Calculated properties

compound  space group  case  method  remark  result
orthorhombic Ga8As5Sb3  Pmm2  Ge on the As site (Ge_As) (site 1 of 4), 1-in-10 replacement  PBEsol  -  substitution energy 0.8 eV
melilite-type distrontium zinc disilicate  -  Mg on the Zn site (Mg_Zn), 1-in-4 replacement  HSE06  -  substitution energy -2.6 eV
monoclinic Co4Ag4Cu3Ru  Cm  -  PBEsol  -  volume 13 Å³ per atom
RaGa2Br6  R3  sheet, 4 layers  HSE06+D3(BJ)  -  electron effective mass 0.90 electron masses
orthorhombic Ca2In3  Fdd2  Zn on the In site (Zn_In) (site 1 of 2), 1-in-18 replacement  PBEsol  -  density of states within about 0.4 eV of the Fermi level 0.517 states/eV per atom
Hf3ZrTiSe10  -  sheet  HISS  -  ionization energy 6.4 eV
rhombohedral BaSrSbI  R3m  -  PBEsol  -  lowest optical phonon at the zone centre (negative if imaginary) 54.25 cm⁻¹
(110)-oriented monoclinic Pd2NiTe4 surface  C2/m  d_slab = 7.6 Å  PBEsol  -  density of states within about 0.2 eV of the Fermi level 0.464 states/eV per atom
rhombohedral Zr3Mo3N4  R32  Hf on the Zr site (Hf_Zr), 1-in-12 replacement  r²SCAN+rVV10+SOC  -  density of states within about 0.4 eV of the Fermi level 0.473 states/eV per atom
wurtzite magnesium selenide  -  neutral vacant Mg site (Va_Mg), 36-atom supercell  r2SCAN  -  mean outward shift of the defect site's first shell of neighbours 0.021 Å; largest shift of a host atom 0.055 Å
monoclinic Sn3S4Se2  C2/m  sheet, layer number N = 1  r²SCAN+D3(BJ)  -  electron affinity 5.2 eV
tetragonal KLaFe2O6  P4/mmm  Mn on the Fe site (Mn_Fe), 1-in-8 replacement  PBEsol  -  density of states within about 0.4 eV of the Fermi level 0.325 states/eV per atom; spin polarisation near the Fermi level -19.90 %; net spin moment of the cell 25.56 μB; largest spin moment on one atom 2.578 μB
Sr5SSe4  I4/mmm  (100) surface, 8.7 Å film  PET-OMat-S (machine-learned potential)  -  surface energy 0.7 J/m²
Y4Ag2InGa  R-3m  -  HSE12  -  density of states within about 0.2 eV of the Fermi level 0.430 states/eV per atom
tetragonal MgPtIn4  I4/mcm  -  r2SCAN  -  density of states within about 0.4 eV of the Fermi level 0.364 states/eV per atom
orthorhombic TiNbGaAl  Pmmm  Sn on the Al site (Sn_Al), 1-in-8 replacement  r2SCAN  -  density of states within about 0.4 eV of the Fermi level 0.513 states/eV per atom
(11-20)-oriented hexagonal ZrCuSn surface  P-6m2  d_slab = 8.8 Å  vdW-DF2  -  work function 4.0 eV
tetragonal Mg2Pd9Au  P4/mmm  neutral Au-on-Mg antisite (Au_Mg), 24-atom supercell  r2SCAN  -  mean outward shift of the defect site's first shell of neighbours 0.013 Å; largest shift of a host atom 0.021 Å
tetragonal Ta4W5  I4/mmm  -  HSE06  doubtful: it includes the strain energy of another functional's geometry  formation energy -0.1 eV per atom
hexagonal Ti5Si3N  P6_3/mcm  neutral vacant Ti site (Va_Ti) (17-fold site), 36-atom supercell, referenced to the pure elements  PBEsol  -  formation energy 4.6 eV
rhombohedral PtAg3  R-3m  -  MACE-MPA-0 (machine-learned potential)  -  volume 17 Å³ per atom
(10-10)-oriented trigonal TiMoN2 surface  P-3m1  d_slab = 4.9 Å  r2SCAN  -  surface energy 2.0 J/m²
(110)-oriented monoclinic TiGeO4 surface  C2/m  d_slab = 3.5 Å  r2SCAN  -  electron affinity 4.7 eV
orthorhombic GdPd2Ga2Si  Cmmm  -  PBEsol  -  volume 17 Å³ per atom
Zr6AuSn2  P31m  neutral Zr vacancy (13-fold site), 27-atom cell  rMS-RPBEl  -  density of states within about 0.4 eV of the Fermi level 1.065 states/eV per atom
tetragonal Ba2SrAu  P4/mmm  neutral Au self-interstitial (Au_i), 32-atom supercell  HSE12  -  density of states within about 0.4 eV of the Fermi level 0.757 states/eV per atom
Co2PtNi4  Imm2  (010) surface, 7.0 Å film  AM05  -  density of states within about 0.2 eV of the Fermi level 1.434 states/eV per atom; spin polarisation near the Fermi level -74.82 %; largest spin moment on one atom 1.930 μB
orthorhombic PdPt3Ge2  Pmc2_1  -  MACE-MPA-0 (machine-learned potential)  doubtful: it relaxed to a cell whose proportions differ from the given one's by over 8%  shear modulus (Hill average) 19.89 GPa; Young's modulus (Hill average) 57.35 GPa; Poisson's ratio (Hill average) 0.442; longitudinal speed of sound in a polycrystal 3.605 km/s; transverse speed of sound in a polycrystal 1.164 km/s; elastic Debye temperature 157.3 K
SrRh6SiAs3  P-6m2  neutral Rh vacancy (12-fold site), 33-atom cell  PBEsol  -  density of states within about 0.4 eV of the Fermi level 0.451 states/eV per atom
monoclinic Ga4SeS3  C2/m  -  r²SCAN+D3(BJ)  -  volume 22 Å³ per atom
(11-20)-oriented rhombohedral cadmium carbodiimide surface  R-3m  d_slab = 15.9 Å  GAM  doubtful: it includes the strain energy of another functional's geometry  surface energy 0.4 J/m²
orthorhombic Be3ZnTe2S2  Cmm2  -  r2SCAN  -  electron effective mass 0.33 electron masses